Calculated properties

We ran r²SCAN+rVV10 on GaInZnTe4 (#82) (calculated at 600 K) and found that its lattice thermal conductivity is 2.0 W/(m K), its isotopically pure lattice thermal conductivity is 2.0 W/(m K), its lattice thermal conductivity in 100 nm grains is 1.3 W/(m K), its lattice thermal diffusivity is 1.5 mm²/s, its isochoric heat capacity is 1.28 MJ/(m³ K) and its heat capacity weighted anharmonic linewidth percent of frequency is 2.5.

When Rb2HgO2 (I4/mmm) (at 300 K) is calculated with DFT (r2SCAN), the lattice thermal conductivity (a) is 1.7 W/(m K), the lattice thermal conductivity (b) is 1.7 W/(m K) and the lattice thermal conductivity (c) is 3.1 W/(m K).